Bi2Te3 (space group R-3m), +2% biaxial strain in the (0001) plane
functional: PBE+D3(BJ)
energy relative to the unstrained structure: 5.045 meV atom⁻¹
⟨σ∥⟩ (tension positive): 1.183 GPa